[r2SCAN meta-GGA] SrNi3Zn9 (C2/m): orbital-resolved DOS at EF for Sr 4d (eV⁻¹ per Sr atom) = 0.79, orbital-resolved DOS at EF for Ni 3d (eV⁻¹ per Ni atom) = 0.47, orbital-resolved DOS at EF for Zn 3d (eV⁻¹ per Zn atom) = 0.008
[r2SCAN meta-GGA] Nb4C2SbP (P-6m2): orbital-resolved DOS at EF for Nb 4d (eV⁻¹ per Nb atom) = 0.75, orbital-resolved DOS at EF for C 2p (eV⁻¹ per C atom) = 0.087, orbital-resolved DOS at EF for Sb 5s (eV⁻¹ per Sb atom) = 0.023, orbital-resolved DOS at EF for Sb 5p (eV⁻¹ per Sb atom) = 0.24, orbital-resolved DOS at EF for P 3p (eV⁻¹ per P atom) = 0.089